First-principles data

| Crystal | Space group | System | Theory | Remark | Result |
|---|---|---|---|---|---|
| C at the coincidence interface of Ru(0001) with TiN(001) | - | most stable site, one solute atom per 1.01 nm², matched at 16:11 surface cells, rotated by 4.3°, TiN strained by 3.1% and -0.2% | r2SCAN | an idealized interface, with no sites tried inside the TiN | distance from the C solute to the nearest Ru atom 1.98 Å; net Bader charge of the C solute -0.90 e; Voronoi volume V<sub>V</sub> of solute C 8.4 Å³ |
| ZnO (zinc oxide) | - | Zr-on-Zn substitution (Zr<sub>Zn</sub>), 1×10²⁰ cm⁻³ of defects in the +2 charge state, neglecting phonon-carrier scattering | PBEsol (partly with r2SCAN force constants) + T-matrix and Boltzmann transport | the same calculation in r2SCAN missed its lab check on dopants that give free carriers; the defect's scattering is probably a little low; the change in the bonds probably reaches beyond the atoms calculated | lattice thermal conductivity perpendicular to the c axis at 300 K 30.4 W/m·K; lattice contribution to the thermal conductivity in the c direction at 300 K 27.8 W/m·K |
| Si(111) with a monolayer of Cl in on-top sites (one per top-layer Si) | - | recoil ejection of SiCl from the surface, SiCl group with 3 Si–Si bonds to the solid and its Si at 2.06 Å below the outermost atom, launched as a whole along the outward normal, 1.15 nm² surface cell, T = 0 K | r2SCAN molecular dynamics | this method missed its lab check on differences between elements' cohesive energies; the threshold for a recoil of one of its atoms alone could be quite different | threshold recoil energy E<sub>th</sub> 8.37 eV; ratio of threshold recoil energy to frozen-atom removal energy 1.36 |
| α-quartz SiO2 | P3221 | Cu on Si's site, charge -1, spin 1, about C2 symmetry, nucleus: Si with 4 O at 1.58 to 1.63 Å, 3.14 Å from the atom with the most spin, mean of 2 alike | r2SCAN on HSE06 geometries | - | spin density integrated over the atom's Voronoi cell 0.006 electrons |
| amorphous In-Ga-Zn oxide (In:Ga:Zn = 3:1:2) | - | O atom (neighbours Ga at 1.91 Å (which has 4 O), In at 2.14 Å (5 O), In at 2.14 Å (5 O); 2.58 Å from the defect) at an O vacancy (charge +2; the missing O was bonded to 3 In; nearest metals In at 2.1 Å, In at 2.2 Å, In at 2.6 Å, In at 2.7 Å and Zn at 3.6 Å) | LAK on r2SCAN geometries | such values missed their lab check; a learned potential made the glass; the sign means little, as η is near 1 | ¹⁷O C_Q -4.47 MHz; electric field gradient asymmetry parameter 0.90 |
| InGaZnO<sub>4</sub> in the amorphous phase | - | O atom (bonded to 1 In, 1 Ga and 1 Zn; 2.96 Å from the defect) at an O vacancy holding one H (charge -1; as H on metal; the missing O was bonded to 1 In, 1 Ga and 1 Zn; nearest metals Zn at 2.0 Å, In at 2.1 Å, Ga at 2.2 Å, Ga at 2.6 Å and Ga at 2.9 Å) | HSE06 on r2SCAN geometries | such values missed their lab check; a learned potential made the glass; it may ionize in a larger cell; metals trap two of the electrons, and in HSE06 such forms are almost never as stable as charge +1 | ¹⁷O C_Q 5.69 MHz |
| gas-phase reaction Ni(MeCp)2 + NH3 → Ni(MeCp)(NH2) + MeCpH | - | - | PBE0-D3(BJ) | not checked against measurements; the barrier from the reactants' complex may be much higher | enthalpy of activation at 298 K (one step, relative to separated reactants) 119.9 kJ mol⁻¹; entropy of activation at 298 K and 1 bar (elementary step, from separated reactants) -152 J/(mol K) |
| bare W(110) | - | reaction Hf(MeCp)2Me2 → HfC13H15* + H* + H* + CH3* (in which further bonds part too; Hf(MeCp)2Me2 = dimethylbis(methylcyclopentadienyl)hafnium), 1.13 nm² cell, gas at 10 Pa | transition-state theory on optB88-vdW//r2SCAN+rVV10 | r2SCAN+rVV10 missed its lab check on sticking probabilities; a higher saddle may lie on the way; crowded by its periodic images; other bonds change too; with estimated vibrations | log10 of the reverse rate constant in s⁻¹ at 250 °C -10.3; log10 of the reaction probability per impingement at T = 250 °C 0.0 |
| crystalline AlF<sub>3</sub> | R-3c | etch reaction AlF3(s) + PMe3(g) → AlF3(PMe3)(g) | RPBE//r2SCAN+rVV10 | only r2SCAN+rVV10 has a lab check's verdict | energy of the overall reaction per atom removed 0.50 eV |
| RuAl (ruthenium aluminide) | Pm-3m | Hf_Ru at the (110) APB, fault vector 1/2[1-11], slid laterally off the ideal configuration | RPBE on r2SCAN geometries | not checked against measurements | segregation energy at the site closest to the fault plane (negative = bound) 0.042 eV; segregation energy at the lowest-energy site near the fault (negative = bound) -0.032 eV |
| the reaction H2* → 2 H* on Al-terminated θ-CuAl2(001) precovered with 9.6 Cl per nm² | - | 1.46 nm² cell | rev-vdW-DF2 | the layer has a lower arrangement that the search missed; the saddle has no imaginary mode on a rigid slab; the surface itself rearranges; may include a further rebuilding of the surface; DFT didn't follow the whole path | H–H distance at the transition state (breaking bond) 0.98 Å; net adsorbate charge at the transition state from Bader analysis -0.68 e; zero-point energy correction to the forward activation energy -0.08 eV |
| the reaction CH3NH2* → CH3NH* + H* on Co/Si-terminated CoSi(100) | - | - | harmonic transition-state theory on RPBE//rev-vdW-DF2 | - | lg(k<sub>fwd</sub>/s⁻¹) at 200 °C 0.4; lg(k<sub>fwd</sub>/s⁻¹) at 300 °C 2.5; lg(k<sub>fwd</sub>/s⁻¹) at 400 °C 4.1; common logarithm of the rate constant of the back reaction in s⁻¹ per site, at 300 °C and unit coverages 3.4; log10 of the fraction of gas-phase collisions with the surface that lead to reaction at 300 °C -7.8 |
| Pca2₁ ZrO<sub>2</sub> | - | polar-phase (001) in-plane lattice, ε<sub>∥</sub> = -3%, this phase in its lowest-energy epitaxial orientation | PBEsol | not checked against measurements | film energy relative to the polar orthorhombic phase (Pca2_1) film -61.6 meV per formula unit |
| hcp Ru (11-22)[1-100] symmetrical tilt grain boundary containing Mn | - | on Ru sites, solute coverage 4.23 atoms/nm² | PBEsol | - | magnetic moment at the Mn solute site 2.26 Bohr magnetons |
| aqueous-phase scission of the Si-C linkage by HF in the SiF<sub>3</sub>-CH<sub>3</sub> cluster representing a low-κ SiCOH dielectric | - | associative attack at 1 molar etchant, with 2 more water molecules included explicitly | ωB97M-V/SMD//B3LYP-D4 | this method missed its lab check | E<sub>el</sub>(reactant complex) − E<sub>el</sub>(separated reactants) -14.9 kJ mol⁻¹; electronic energy of TS1 (Si–F bond formation and H transfer) relative to the separated reactants -6.2 kJ mol⁻¹; electronic energy change on forming the intermediate adduct from the isolated reactants -22.1 kJ mol⁻¹; electronic energy of the second transition state relative to the separated reactants (Si-O forms, Si-C breaks and 2 H transfers) 91.5 kJ/mol; electronic energy of the exit-channel complex relative to the separated-reactant asymptote -109.5 kJ mol⁻¹ |
| zinc-blende GeSi | - | O-on-Ge substitution (O<sub>Ge</sub>), ordered model, charge state 0, off-center O after relaxation, akin to a vacancy–interstitial complex, defect density 1e20 cm^-3 | r2SCAN + T-matrix and Boltzmann transport | this method missed its lab check; the real, disordered material conducts heat much less well | k<sub>L</sub> (T = 300 K, boundary scattering length 20 nm) 6.67 W/m·K; k<sub>L</sub> (T = 300 K, boundary scattering length 100 nm) 11.6 W/m·K; k<sub>L</sub> (T = 300 K, boundary scattering length 1000 nm) 17.7 W/m·K |